DD-RSH-CAM gives B on Ti's site in cubic SrTiO3 (Pm-3m) (remark: this method missed its lab check) a highest stable charge of 3 e and a lowest stable charge of -1 e.